When a surface Al atom (bonded to F and 4 O, and to O of the adsorbate; 1.8 Å below the adsorbate-free surface's top heavy atom) beside intact adsorbed MeOH on amorphous Al2O3 bearing 7.2 fluorine atoms per square nanometer (adsorbed at a surface density of 0.90 × 10¹⁴ per cm²) is calculated with r2SCAN ΔSCF on r2SCAN+rVV10 geometries (remark: its lab check passed, but had no case like this; one small patch, and a learned potential made the glass; the surface is metastable, as it has a lower form), the XPS chemical shift of Al 2p3/2 from the substrate component is 0.74 eV, the initial-state contribution to the Al 2p3/2 core-level shift relative to the substrate peak is 0.53 eV and the ΔBE_final(Al 2p3/2) vs. substrate peak is 0.21 eV.
When a surface Al atom (bonded to 6 Ru and 2 Al, and to F of the adsorbate; 0.2 Å above the adsorbate-free surface's top heavy atom; one of 2 alike) beside intact adsorbed TiF4 on bare RuAl(110) surface (adsorbed at a surface density of 1.00 × 10¹⁴ per cm²) is calculated with r2SCAN ΔSCF on r2SCAN+rVV10 geometries (remark: its lab check passed, but had no case like this), the XPS chemical shift of Al 2p3/2 from the substrate component is 0.74 eV, the initial-state contribution to the Al 2p3/2 core-level shift relative to the substrate peak is 0.77 eV and the ΔBE_final(Al 2p3/2) vs. substrate peak is -0.03 eV.
When a surface Al atom (bonded to 6 Ni and 4 Al, and to Cl of the adsorbate; level with the adsorbate-free surface's top heavy atom) beside reacted SiHCl3 (split into Cl2HSi (on Ni) and Cl (on Al and Ni)) on bare NiAl(110) (coverage 1.08 per nm²) is calculated with r2SCAN ΔSCF on r2SCAN+rVV10 geometries (remark: its lab check passed, but had no case like this; other products may be lower), the XPS chemical shift of Al 2p3/2 from the substrate component is 0.52 eV, the initial-state contribution to the Al 2p3/2 core-level shift relative to the substrate peak is 0.60 eV and the ΔBE_final(Al 2p3/2) vs. substrate peak is -0.08 eV.